Calculations on a (10-10)-oriented Y$_2$MnGa$_3$ surface (P6$_3$/mmc) (14.3 Å thick film) with DFT (PBEsol) yield a net magnetization of 0.47 μB/atom.
With PBEsol+SOC, we obtain for a (001) film of CeTeCl (about 8 Å thick, with Se for the outermost Te) a net magnetization of 0.31 μB/atom.
Calculations on MnFeGa (I4mm) with DFT (PBEsol) yield a net magnetization of 0.10 μB/atom.
With DFT (r2SCAN), we obtain for a (001)-oriented EuPtGe surface (P2$_1$3) (12.9 Å thick film) a net magnetization of 2.34 μB/atom.
Calculations on Hf$_2$ZrV$_2$Se$_{10}$ (C2/m) with rVV10 yield a net magnetization of 0.15 μB/atom.
With BEEF-vdW, we obtain for a (001)-oriented CrRu$_2$ surface (C2/m) (6.0 Å thick film) (remark: doubtful) a net magnetization of 0.44 μB/atom.
With PBEsol+U, we obtain for VNbO4 (I41/a) a net magnetization of 0.33 μB/atom.
Calculations on a (11-20)-oriented UV$_2$O$_6$ surface (P-31m) (9.9 Å thick film) with hybrid DFT (HSE06) yield a net magnetization of 0.44 μB/atom.
With DFT (r2SCAN), we obtain for the (11-20) surface of FeCoNi2 (P-3m1) (4.9 Å film) a net magnetization of 1.64 μB/atom.
Calculations on a (110)-oriented TiMnRh$_2$ surface (P4/mmm) (4.3 Å thick film) with DFT (r2SCAN) yield a net magnetization of 1.10 μB/atom.
Calculations on Cs2NiPdC4N4Br2 (I4/mmm) with DFT (r2SCAN) yield a net magnetization of 0.14 μB/atom.
With HISS, we obtain for the (110) surface of TaMn2Si (Fm-3m) (4.1 Å film) a net magnetization of 1.28 μB/atom.
Calculations on a (10-10)-oriented Mn$_3$Sn surface (P6$_3$/mmc) (4.6 Å thick film) with DFT (LDA) (remark: doubtful: the run may have ended in a false, metastable or unconverged electronic or spin state) yield a net magnetization of 0.00 μB/atom.
With hybrid DFT (HSE06), we obtain for a (11-20)-oriented TaFeGe surface (P6$_3$mc) (6.1 Å thick film) a net magnetization of 0.90 μB/atom.
Calculations on the (10-11) surface of Fe2CoNi2 (R-3m) (8.5 Å film) with LDA (VWN) yield a net magnetization of 1.63 μB/atom.
Calculations on a film, in (0001) orientation, of Pt$_3$Ag$_2$ (ca. 12 Å thick, outermost platinum exchanged for nickel) with rev-vdW-DF2 yield a net magnetization of 0.21 μB/atom.
With hybrid DFT (HSE06), we obtain for a (001)-oriented MnIr$_4$ surface (I4/m) (7.6 Å thick film) (remark: not the ground state) a net magnetization of 0.61 μB/atom.
Calculations on a (11-20)-oriented CrZrCN surface (R3m) (4.7 Å thick film) with DFT (LDA) (remark: not the ground state) yield a net magnetization of 0.19 μB/atom.
With DFT (r2SCAN), we obtain for a (110)-oriented GdPdBi surface (F-43m) (4.7 Å thick film) a net magnetization of 2.33 μB/atom.
Calculations on the (11-20) surface of LiCeCu2P2 (P-3m1) (4.0 Å film) with DFT (r2SCAN) yield a net magnetization of 0.17 μB/atom.
With DFT (r2SCAN), we obtain for a (11-20)-oriented LaFe surface (R-3m) (3.9 Å thick film) a net magnetization of 0.82 μB/atom.
With HSEsol, we obtain for a (11-20)-oriented CsCrTe$_2$ surface (R-3m) (4.1 Å thick film) a net magnetization of 0.75 μB/atom.
With DFT (r2SCAN), we obtain for a (10-10)-oriented C14 Laves phase Mg$_2$Eu surface (5.4 Å thick film) a net magnetization of 2.65 μB/atom.
Calculations on a (001)-oriented plutonium dodecaboride surface (Fm-3m) (11.1 Å thick film) with DFT (LDA) yield a net magnetization of 0.36 μB/atom.
Calculations on Fe2Ir4Pt3 (C2/m) with hybrid DFT (HSE06) (remark: not the ground state) yield a net magnetization of 0.99 μB/atom.
With hybrid DFT (HSE06), we obtain for the (100) facet of RbK2OsO4 (I-4m2) (film thickness 9.5 Å) a net magnetization of 0.12 μB/atom.
With DFT (r2SCAN), we obtain for a (001) film of Fe2Pd8Au (about 12 Å thick (on the ordered crystal's own axes), with Cu for the outermost Pd) a net magnetization of 0.80 μB/atom.
Calculations on a (100)-oriented Rb$_2$AgVSe$_4$ surface (Fddd) (7.4 Å thick film) with HISS yield a net magnetization of 0.10 μB/atom.
With DFT (PBEsol), we obtain for ScFe$_6$Ge$_6$ (P6/mmm) (remark: not the ground state) a net magnetization of 0.58 μB/atom.
Calculations on Mn$_2$Sn$_3$O$_8$ (C2/m) with DFT (PBEsol) yield a net magnetization of 0.77 μB/atom.
Calculations on Mn2Co3PtNi2 (Cmmm) with r²SCAN+rVV10 yield a net magnetization of 1.84 μB/atom.
Calculations on a film, in (100) orientation, of VWRu (ca. 8 Å thick, outermost ruthenium exchanged for iron) with DFT (r2SCAN) (remark: doubtful) yield a net magnetization of 0.31 μB/atom.